Within r2SCAN+rVV10, a surface Ru atom (bonded to O and 9 Ru, and to Cl of the adsorbate; 1.1 Å below the adsorbate-free surface's top heavy atom; one of 2 alike) beside intact adsorbed MoOCl4 on Ru(0001)-(2×2) with 0.25 ML of O in hcp sites (coverage 0.99 × 10¹⁴ cm⁻²) (remark: at best metastable, as a reacted form is lower) is found to have an interatomic distance between bonded Ru and O atoms of 2.03 Å, a shortest Ru-Ru bond distance of 2.58 Å, a maximum Ru–Ru bond length of 2.85 Å and a substrate–adsorbate bond distance d(Ru–Cl) of 2.45 Å.